Calculated properties

| formula | space group | case | theory | result |
|---|---|---|---|---|
| PtNbSe₂Te₂ | - | 2D sheet | DFT-PBEsol | mean nearest-neighbour (NN) spacing 2.586 Å; z_max − z_min of the atomic positions 3.697 Å; unit cell dimension a 3.625 Å; lattice parameter b 6.129 Å; average of the 8 shortest interatomic distances from the Nb site 2.770 Å |
| In4GaAs5 | I-4 | on the lattice of In4GaP5 | DFT (r2SCAN) | mean nearest-neighbour (NN) spacing 2.464 Å; average of the 4 shortest interatomic distances from the As site 2.519 Å |
| LuYO₃ | Pnma, #62 | +3% biaxial (100) strain at constant perpendicular cell length | DFT (r2SCAN) | mean nearest-neighbour (NN) spacing 2.232 Å; shortest Lu–neighbor distance in the first coordination shell 2.211 Å; longest Lu bond length in the first coordination shell 2.337 Å |
| LaZrNbO6 | P-31c | on the lattice of LaTiNbO6 | hybrid DFT (HSE06) | mean nearest-neighbour (NN) spacing 2.014 Å; average of the 6 shortest interatomic distances from the Zr site 2.046 Å |
| C5FeTe5 | C2/c | on the lattice of C5FeSe5 | r²SCAN+rVV10 | mean nearest-neighbour (NN) spacing 1.762 Å; average distance from the Te site to its first coordination shell 2.009 Å |
| V₃Se₄Te₂ | P3m1, #156 | collinear AFM, moments changing sign from one (112̄0) plane to the next | rev-vdW-DF2 | mean nearest-neighbour (NN) spacing 2.557 Å |
| HgPbSe₂ | I4̄2d, #122 | using the CdHgSe₂ cell parameters | DFT-PBEsol | mean nearest-neighbour (NN) spacing 2.595 Å; average of the 4 shortest interatomic distances from the Pb site 2.775 Å |
| AuBiTe | C2/c | +2.4% biaxial strain in the (001) plane, other dimensions held | hybrid DFT (HSE06) | mean nearest-neighbour (NN) spacing 2.758 Å; shortest Au–neighbor distance in the first coordination shell 2.736 Å; longest Au bond length in the first coordination shell 3.472 Å |
| PtNi₃Ca₈ | Pm, #6 | -2.4% [001] uniaxial strain, lateral dimensions fixed | DFT (r2SCAN) | mean nearest-neighbour (NN) spacing 2.740 Å; shortest Ni–neighbor distance in the first coordination shell 2.353 Å; longest Ni bond length in the first coordination shell 2.539 Å |
| Ag₅LaSe₄ | C2/m, #12 | using the LaAg₅S₄ cell parameters | DFT (r2SCAN) | mean nearest-neighbour (NN) spacing 2.576 Å; average distance from the Se site to its first coordination shell 2.664 Å |
| RhNi2Cu2Al5 | P4mm | +1% biaxial strain in the (001) plane, other dimensions held | DFT (r2SCAN) | mean nearest-neighbour (NN) spacing 2.531 Å; shortest Ni–neighbor distance in the first coordination shell 2.484 Å; longest Ni bond length in the first coordination shell 2.970 Å |
| TaSn2S6 | R-3 | +0.75% shear strain between [11-20] and [0001] | r²SCAN+rVV10 | mean nearest-neighbour (NN) spacing 2.497 Å; shortest Ta–neighbor distance in the first coordination shell 2.469 Å; longest Ta bond length in the first coordination shell 2.470 Å |
| Ni₄CoPt | Pmmm, #47 | using the MnCoNi₄ cell parameters | DFT-PBEsol | mean nearest-neighbour (NN) spacing 2.362 Å; average of the 12 shortest interatomic distances from the Pt site 2.511 Å |
| ordered Cd₀.₂₅Hg₀.₇₅S₀.₆₂₅Se₀.₃₇₅ | P3m1, #156 | using the Mg₂Hg₆S₅Se₃ cell parameters | DFT (r2SCAN) | mean nearest-neighbour (NN) spacing 2.566 Å; average of the 4 shortest interatomic distances from the Cd site 2.567 Å |
| AlZr₃Se | Cmcm, #63 | using the Zr₃AlS cell parameters | DFT (r2SCAN) | mean nearest-neighbour (NN) spacing 2.596 Å; average of the 6 shortest interatomic distances from the Se site 2.575 Å |
| Mg3Pb3Se2Te4 | P3m1 | on the lattice of Mg3Cd3Se2Te4 | DFT-PBEsol | mean nearest-neighbour (NN) spacing 2.742 Å; average of the 4 shortest interatomic distances from the Pb site 2.961 Å |